Computed values

When RhCo₂Ni (110) (P4mm) (5.4 Å film) is calculated with rMS-RPBEl, the total magnetic moment per atom is 1.41 μ_B/atom.

We ran DFT-PBEsol on V_{O}× (next to 2 Sn) in Ba₄CaSn₃O₁₂ (Im3̄m) (40-atom cell, from the pure elements) and found that its formation energy is -0.29 eV.

We ran hybrid DFT (HSE06) on WPt₂ (Immm) and found that its electronic DOS in a window of about ±0.4 eV centered on the Fermi energy is 0.403 states/eV per atom.

We ran BEEF-vdW on Caᵢ× in Ca₃FeN₃ (P6₃/m) (28-atom cell, from the pure elements) (remark: doubtful: it includes the strain energy of another functional's geometry) and found that its formation energy is 1.63 eV.

When ScAgTe₂ (112̄0) (R3m) (8.4 Å film) is calculated with DFT (r2SCAN), the surface energy is 0.36 J m-2.

We ran DFT-PBEsol on the (0001) surface of Pd3AuBi2Sb6 (R-3) (7.4 Å film) and found that its vacuum work function is 4.02 eV.

When Co₅Al (101̄0) (P6̄2m) (3.7 Å film) is calculated with hybrid DFT (HSE06) (remark: doubtful: the cells may be in different spin or electronic states, so their differences needn't come from the stated change), the total magnetic moment per atom is 1.61 μ_B/atom.

When FrCrSe₂ (R3m) is calculated with r²SCAN+SOC, the CBM effective mass is 0.43 m_e.

We ran DFT-PBEsol on Br_{Se} in Ag₂AlBSe₄ (I4̄) (1 in 16) and found that its total spin magnetic moment of the cell is 0.926 Bohr magnetons and its largest single-site spin moment (m_max) is 0.192 Bohr magnetons.

When TiMnIrSn (110) (F4̄3m) (4.4 Å film) is calculated with r²SCAN+rVV10 (remark: doubtful: it includes the strain energy of another functional's geometry), the surface energy is 1.40 J m-2.

We ran DFT (LDA) on V_{Zn}× (site 1 of 2) in MgCdZn₂Te₄ (Pm) (32-atom cell) (remark: doubtful: the moment doesn't fit the electron count, so bands are partly filled on this k-mesh) and found that its total spin magnetic moment of the cell is 0.630 Bohr magnetons and its largest single-site spin moment (m_max) is 0.144 Bohr magnetons.

When As_{Te} (site 6 of 6) in Cd₂ZnTe₃ (P1) (1 in 12) is calculated with DFT (r2SCAN), the ΔE_sub is 1.48 eV.

We ran DFT-PBEsol on a neutral Ge vacancy in TaGe2 (P3212) (27-atom cell, Ge-rich) and found that its formation energy is 1.60 eV.

When a sheet of AsSeCl (P3m1) (2 layers) is calculated with mTASK, the CBM effective mass is 0.29 m_e.

We ran hybrid DFT (HSE06) on Ti₂FeIr₂PdZnGa (I2₁2₁2₁) and found that its electronic DOS in a window of about ±0.4 eV centered on the Fermi energy is 0.323 states/eV per atom, its spin polarisation of the electronic states near the Fermi level is 14.39 % and its largest single-site spin moment (m_max) is 2.696 Bohr magnetons.

We ran rMS-RPBEl on Pdᵢ× in PdAg₁₅ (P6̄m2) (32-atom cell, Ag-rich) (remark: doubtful: it includes the strain energy of another functional's geometry) and found that its formation energy is 3.34 eV.